Simulation summary

When Zn4SSeTe2 (R3m, No. 160) is calculated with DFT-r2SCAN, the heat of formation is -0.7 eV/atom.

We ran MACE-MPA-0 (machine-learned potential) on CaLaRu2Sn2 (P4mm, No. 99) and found that its heat of formation is -0.5 eV/atom.

We ran optB86b-vdW on BeZnPb2Sb2As2 (P1) (remark: doubtful: it includes the strain energy of another functional's geometry) and found that its heat of formation is 0.1 eV/atom.

We ran DFT-PBEsol on Ir2CuTa (Fm-3m, No. 225) and found that its heat of formation is -0.4 eV/atom.

We ran MACE-MPA-0 (machine-learned potential) on Ta2NbV3Mn6 (Cmmm) and found that its heat of formation is -0.2 eV/atom.

We ran DFT-PBEsol on Mg6CdO7 (R-3m, No. 166) and found that its heat of formation is -2.5 eV/atom.

When Be3CdSe2Te2 (R3m, No. 160) is calculated with DFT-r2SCAN, the heat of formation is -0.6 eV/atom.

When BaCaS2O8 (R-3, No. 148) is calculated with DFT-r2SCAN, the heat of formation is -2.4 eV/atom.